Within r2SCAN, CaCu6O8 [Fm-3m] is found to have an incompressibility of 141 GPa.

tetragonal Fe₅TiSi₂ [P4/mmm] was studied in r2SCAN, where its incompressibility equals 252 GPa.

When V2O5 (Pmmn) is measured, the bulk modulus is 50 GPa. Within r2SCAN+rVV10, high-pressure delta-vanadium pentoxide is found to have an incompressibility of 142 GPa.

tetragonal ScLaGe [I4/mmm] was studied in r2SCAN, where its incompressibility equals 65 GPa.

Within r2SCAN, cubic Ga₄Ni₂₄FeSi₃ [Pm-3m] is found to have an incompressibility of 217 GPa.

Within r2SCAN, orthorhombic PtWSi₄ [Cmce] is found to have an incompressibility of 165 GPa.

triclinic Ba₃PtV₄P₈O₃₂ [P1] was studied in r2SCAN+U, where its incompressibility equals 65 GPa.

Within PBEsol, rhombohedral Ta₆Sc₅N₁₂ [R-3m] is found to have an incompressibility of 295 GPa.